{"formula": "(100)-oriented beta1-Cu3Al surface", "case": "a half layer of Cu termination above CuAl", "xc": "r²SCAN", "perpendicular relaxation of the outermost copper atoms away from the slab's central plane [Å]": -0.27}
{"formula": "RuIn3", "sg": "P42/mnm", "case": "neutral Ru vacancy, Ru-rich", "xc": "r²SCAN", "unrelaxed formation energy E_f [eV]": 2.37, "Δμ_tot [Bohr magnetons]": 0.0}
{"formula": "diamond-cubic Ge", "case": "interstitial hydrogen atom adjacent to a germanium vacancy", "xc": "r²SCAN", "remark": "at or just beyond a band edge in HSE06", "donor level (+1/0) above Ev [eV]": -0.11}
{"formula": "rutile SnO2", "case": "lithium incorporated on the tin sublattice", "xc": "r2SCAN with HSE06 band edges", "remark": "further charges may be stable", "triple acceptor level (-2/-3) above Ev [eV]": 2.12, "triple acceptor level (-2/-3) below Ec [eV]": 0.72}
{"formula": "As1 Mg1 P1 Si1", "sg": "#9", "case": "oxygen incorporated on the phosphorus sublattice, at the chemical potential limit most favorable to the defect", "xc": "r2SCAN with HSE06 band edges", "midgap formation energy [eV]": 2.13}
{"formula": "cotunnite-type CaH2", "sg": "#62", "case": "magnesium incorporated on the calcium sublattice", "xc": "r2SCAN with HSE06 band edges", "transition level (+2/0) above Ev [eV]": 1.05, "transition level (+2/0) below Ec [eV]": 3.01}
{"formula": "Cd3 S1 Se2", "sg": "#9", "case": "sulfur on the cadmium site, 4a site (0.02, 0.42, 0.01), most favorable growth conditions for the defect", "xc": "r2SCAN+rVV10 with HSE06 band edges", "formation energy (charge +2, Fermi level at VBM) [eV]": 1.72, "formation energy (charge +1, Fermi level at VBM) [eV]": 1.80, "formation energy (charge 0, Fermi level at VBM) [eV]": 2.21, "formation energy (charge -1, Fermi level at VBM) [eV]": 3.51, "formation energy (charge -2, Fermi level at VBM) [eV]": 5.12}
{"formula": "(010)-oriented Cr2 Zr1 surface", "sg": "#63", "case": "Cr termination above 2 Zr", "xc": "r²SCAN", "perpendicular relaxation of the outermost chromium atoms away from the slab's central plane [Å]": 0.09}
{"formula": "(001)-oriented Ni1 Si2 surface", "sg": "#64", "case": "a half layer of Si termination above Si", "xc": "r²SCAN", "γ_surf [J/m2]": 1.48}
{"formula": "orthorhombic perovskite KCaF3", "case": "fluorine interstitial", "xc": "r2SCAN with HSE06 band edges", "no. of unpaired e⁻ (charge +1)": 0.00, "no. of unpaired e⁻ (charge 0)": 1, "no. of unpaired e⁻ (charge -1)": 0.00}
{"formula": "Al1 In1 Te3", "sg": "#9", "case": "tellurium on the aluminum site", "xc": "r2SCAN+rVV10 with HSE06 band edges", "remark": "further charges may be stable", "zero-phonon line (ZPL) for electron capture at q = 0 [eV]": 0.89, "relaxation energy E_rel (electron capture, initial charge 0) [eV]": 0.27, "mean energy of the phonons coupled to electron capture by a center of charge 0 [meV]": 17, "lower bound on the Huang–Rhys factor S for electron capture in charge state 0": 16.2, "classical CC-diagram barrier to nonradiative electron trapping by a defect of charge 0 [eV]": 0.36, "emission peak energy for radiative electron capture in charge state 0 [eV]": 0.62}
{"formula": "(100)-oriented Nb1 Pt2 Zn1 surface", "sg": "#123", "case": "2 Pt termination above NbZn", "xc": "r²SCAN", "E_vac − EF [eV]": 5.02}
{"formula": "Na5P3O10·6H2O", "sg": "#2", "xc": "r2SCAN+rVV10", "exfoliation energy without layer relaxation [meV Å⁻²]": 87.5, "d_interlayer (bulk) [Å]": 10.18, "shortest interatomic distance between layers [Å]": 1.77}
{"formula": "monoclinic HfO2", "sg": "#14", "case": "missing oxygen atom adjacent to titanium incorporated on the hafnium sublattice", "xc": "HSE06", "double acceptor level (-1/-2) above Ev [eV]": 5.20, "double acceptor level (-1/-2) below Ec [eV]": 0.49}
{"formula": "(0001)-oriented Bi3 Ca9 N2 surface", "sg": "#164", "case": "Bi termination above 3 Ca", "xc": "r2SCAN+rVV10", "γ_surf [J/m2]": 0.74}
{"formula": "S1 Sc2 Si1", "sg": "#63", "case": "neutral missing silicon atom, in the silicon-rich limit", "xc": "r²SCAN", "ΔEf [eV]": 2.31}
{"formula": "La1 P1 Se4", "sg": "#11", "xc": "r2SCAN+rVV10", "d_interlayer (bulk) [Å]": 7.34, "shortest interatomic distance between layers [Å]": 3.71}
{"formula": "DyFe2Ge2", "sg": "I4/mmm", "case": "(103) surface, ending in Fe over Ge", "xc": "r²SCAN", "remark": "4f moments left out", "m_loc of the uppermost Fe sites [Bohr magnetons]": 2.71}
{"formula": "Ag1 In1 Se1 Te1", "sg": "#9", "case": "tin incorporated on the indium sublattice", "xc": "r2SCAN+rVV10 with HSE06 band edges", "no. of unpaired e⁻ (charge +1)": 0.00, "no. of unpaired e⁻ (charge 0)": 1}
{"formula": "NixPt1−xSi (x = 0.5)", "sg": "#62", "case": "random alloy", "xc": "r²SCAN", "cell volume per atom [Å^3/atom]": 13.6}
{"formula": "P1 Sb1 Sr2 Zn1", "sg": "#11", "case": "missing phosphorus atom, at the chemical potential limit most favorable to the defect", "xc": "r2SCAN+rVV10 with HSE06 band edges", "remark": "further charges may be stable", "formation energy (charge +2, Fermi level at VBM) [eV]": 0.98, "formation energy (charge +1, Fermi level at VBM) [eV]": 0.56, "formation energy (charge 0, Fermi level at VBM) [eV]": 1.52}
{"formula": "C15 YFe2", "sg": "Fd-3m", "case": "(100) surface, ending in half a plane of Y over 2 Fe", "xc": "r²SCAN", "perpendicular relaxation of the outermost yttrium atoms away from the slab's central plane [Å]": 0.05}
{"formula": "(001)-oriented Ba2 O5 Y2 surface", "sg": "#12", "case": "a half layer of O termination above Ba", "xc": "r²SCAN", "perpendicular relaxation of the outermost oxygen atoms away from the slab's central plane [Å]": -0.24}
{"formula": "PrAs", "sg": "Fm-3m", "case": "dilute Al solute", "xc": "r2SCAN+rVV10", "remark": "it replaces As", "solution energy E_sol at solute saturation [eV]": 1.46, "solute misfit volume [Å³ per solute atom]": 3.4, "vacancy–solute binding energy at the most strongly binding neighbor site [eV]": 0.03}